{"formula": "AlN", "case": "P-on-Al substitution (P_Al), direction-averaged, q = +2, n_def = 1e20 cm⁻³, carrier-phonon scattering not included", "xc": "HSE06 (partly with r²SCAN force constants) + T-matrix and Boltzmann transport", "remark": "the same calculation in r2SCAN missed its lab check on dopants that give free carriers; the defect's scattering is probably a little low", "κL (300 K, boundary MFP 20 nm) [W/mK]": 31.4, "κL (300 K, boundary MFP 100 nm) [W/mK]": 76.7, "κL (300 K, boundary MFP 1000 nm) [W/mK]": 159}
{"formula": "3C-SiC", "sg": "F-43m, no. 216", "case": "Sc-on-Si substitution (Sc_Si), defect charge -1, concentration 1e20 cm⁻³, carrier-phonon scattering not included", "xc": "r²SCAN + T-matrix and Boltzmann transport", "remark": "this method missed its lab check on dopants that give free carriers; the defect's scattering is probably a little low; may not be converged in the phonon mesh", "lattice thermal conductivity at 300 K with defect scattering from force-constant changes only [W/mK]": 289}
{"formula": "ZnInGaO4", "sg": "R3m", "case": "Y on Zn's site, ordered model, charge +1, no free-carrier scattering, 1e20 defects/cm³, averaged over directions", "xc": "HSE06 (partly with r²SCAN force constants) + T-matrix and Boltzmann transport", "remark": "the same calculation in r2SCAN missed its lab check on dopants that give free carriers; the real, disordered material conducts heat much less well", "LTC at 300 K with the defect modelled solely by its mass difference ΔM [W/mK]": 24.7}